Simulation summary

## cadmium telluride [F-43m], tensile loading in the [100] direction, uniaxial stress state
DFT-r2SCAN results
bond distance r_Cd–Te (bond with the largest elongation, ε_tensile = 27.5%): 2.981 angstrom
bond distance r_Cd–Te (bond with the largest elongation, ε_tensile = 30%): 3.002 angstrom